GaAs(110), with one OH on each top Ga and one H on each top As, O atom (in ClMoO2; bonded to Mo; one of 2 alike) of the adsorbed product of the step O-H* + MoO2Cl2 → O-MoO2Cl* + HCl, coverage 0.74 per nm²
functional: r²SCAN+rVV10
remark: the surface is metastable, as it has a lower form; the product may have lower forms
interatomic distance between bonded O and Mo atoms: 1.70 Å
vertical offset Δz from the highest non-H atom of the pre-adsorption surface: 1.3 Å

Mo3Al [Pm-3n], randomly placed Mo vacancies, 3.1 per 100 lattice sites, or 4% of the Mo sites
functional: PBEsol
ρ_calc: 8.58 g/cm³
volume dilatation referred to a perfect lattice of as many sites (uncertain by no less than 0.5 percentage points): -0.9 %

Ga₂O₃ (amorphous), O atom (bonded to 3 Ga; 3.50 Å from the defect) at interstitial H (charge +1; as a hydroxyl; nearest metals Ga at 2.4 Å, Ga at 2.4 Å, Ga at 2.7 Å, Ga at 2.7 Å and Ga at 2.7 Å)
functional: LAK on r²SCAN geometries
remark: such values missed their lab check; a learned potential made the glass
¹⁷O quadrupolar coupling constant C_Q: 5.55 MHz

a Ga dangling bond (backed by three N) with added H near the interface of SiO2 on the polar faces of GaN, 0.7 Å into the GaN from interface 1, the Ga face, (0001), of GaN against SiO2
functional: TASK
remark: one site in one model; a metastable level in HSE06; a lower structure may be missing; the passivant doesn't stay bonded at the defect; the defect moves or rebonds away from this site; its depth differs with its charge; the same calculation in HSE06 missed its lab check
thermodynamic charge transition level ε(+2/+1) referenced to the GaN valence band maximum: 2.01 eV

N-doped 4H-SiC (P6₃mc, 3.0×10²¹ cm⁻³, 6.25% of C sites substituted), ordered neutral k-site dopants, 4 Si neighbors, undoped-host lattice (r2SCAN), site sym. 3m, w/o SOC
functional: LAK on r²SCAN geometries
remark: not checked against measurements; another form is close in energy, and other methods may prefer it; the conduction band edge is ill-defined
E(lowest split CBM level, doped) − E_CBM(undoped): -0.942 eV
spectral weight (split conduction band edge, lowest level): 25 %
doping-induced shift of the second-lowest level of the split conduction band edge: -0.040 eV
CB-edge spectral weight in the 2nd-lowest split level: 63 %
doping-induced shift of the third-lowest sublevel of the split conduction band edge: 0.122 eV
spectral weight of the third-lowest level into which the conduction band edge splits: 9 %

reaction TaCp(CO)* → Ta(CO)* + (Cp)* on N-terminated ε-TaN(10-11)
functional: rev-vdW-DF2
remark: this method missed its lab check; no saddle, and the path may rise further
maximum energy along the proposed reaction path, relative to the adsorbed reactant: 1.53 eV

β-Si3N4 [P63/m], Sb on Si's site, net spin 1 μB at charge -2 and 0 μB at charge -3
functional: r²SCAN + one-dimensional multiphonon theory with HSE06 coupling
remark: it has rearranged away from the named sites; one vibration describes it poorly; the repulsion is overstated; depends on where the coupling is taken; such values missed their lab check badly, and real capture can be far faster
σn (direct multiphonon, 300 K, q = -2): 6.3e-23 cm²

the reaction CHCCHCHCC* → CHCCH* + CHCC* on Si-terminated IrSi(011) (axes b < a < c)
functional: r²SCAN+rVV10//rev-vdW-DF2
remark: not checked against measurements
reaction energy with each species adsorbed separately: 0.84 eV

WCp2 adsorbed on W(110)
functional: rev-vdW-DF2
Bader charge on the adsorbate (net): -1.22 e
adsorption-induced work function shift Δφ for a surface area of 1.78 nm² per adsorbate: -0.98 eV
ω_max of the adsorbate (harmonic): 3149 cm-1

gas-phase reaction GaCl2(OMe) → GaCl2 + OMe
functional: CCSD(T)//PBE0-D3(BJ)
remark: not checked against measurements
ΔH_diss(298 K) of the bond: 368.9 kJ mol⁻¹

amorphous SiO2 with 4.1 OH per nm², band of the skeletal bend at N bonded to two C and Hf (mixed with the skeletal bend at Hf bonded to three N and O; 2 modes per cell) at the reacting site after the step O-H* + Hf(NEtMe)4 → O-Hf(NEtMe)3* + HNEtMe, 1.5 nm² cell
functional: r²SCAN+rVV10
remark: such values missed their lab check in r2SCAN+rVV10; one small patch, and a learned potential made the glass; the product may have lower forms; less sure, as it couples to atoms that were held
intensity-weighted band center in the harmonic approximation: 425 cm-1
harmonic wavenumber ν̃ of the deuterated analogue (D instead of H): 386 cm-1

gas-phase reaction C6H5NH2 + Si(CH3)(OSiH3)3 → CH4 + Si(OSiH3)3(NHC6H5), second reactant: a molecular model of a methyl; surface modeled: a low-k organosilicate
functional: PBE0-D3(BJ)//ωB97X-D3(BJ)
remark: not checked against measurements
enthalpy barrier at 298 K with respect to the free reactants on the singlet potential energy surface: 191.6 kJ mol⁻¹

Cu₂O(100) with 5.6 bridging OH/nm² (model of native copper oxide), reaction O-[C4H12NSi]* + MoCl5 → O-MoCl4* + [C4H12NSi]Cl at a full inhibitor layer of bis(dimethylamino)dimethylsilane (bound by SiMe2(NMe2)2 + H* → SiC4H12N* + C2H7N; 1.4 per nm²), less one molecule per cell,, supercell area 1.43 nm², p_gas = 10 Pa
functional: transition-state theory on rev-vdW-DF2//r²SCAN+rVV10
remark: not checked against measurements; with estimated vibrations
log10(r_net / s⁻¹) per site at 250 °C, competing reactions neglected: -13.1
log10(r_net / s⁻¹) per site at 400 °C, competing reactions neglected: -7.1
log10(r_net / s⁻¹) per site at 550 °C, competing reactions neglected: -3.5

gas-phase reaction Cu(tfac) → Cu + tfac, tfac: trifluoroacetylacetonato
functional: a collision-limit estimate on PBE0-D3(BJ)
remark: not checked against measurements
upper limit of log10 k∞ (k∞ in s⁻¹) at 200 °C: -19.1
upper limit of log10 k∞ (k∞ in s⁻¹) at 300 °C: -12.8
upper limit of log10 k∞ (k∞ in s⁻¹) at 400 °C: -8.3

ZnGaInO₄ [P2/m], Hf–vacancy complex (Hf(In)–V(Ga)), chemically ordered cations, lowest-energy relaxed structure in each charge state
functional: HSE06
remark: the supercell may bias an open shell's anisotropy; not checked against measurements
change in formation energy per unit tensile biaxial strain in the (001) plane for charge state -1 with the Fermi level at the valence band maximum: -129 meV/%
strain coefficient of the formation energy for uniaxial stress along [100], tension positive, charge state q = -1, EF = VBM: -16 meV/%

monoclinic HfO₂, Hf monovacancy (V(Hf)), N↑ − N↓ equivalent to 1 μB at q = -1 and 0 μB at q = -2, higher-lying local minimum at q = -1
functional: DD-r²SCAN
remark: one charge is never the lowest (negative U); the host also self-traps holes; such values missed their lab check
vertical luminescence energy for valence-band hole capture, initial defect charge -2: 0.83 eV
vertical photoionisation energy for hole release from charge state -1: 4.12 eV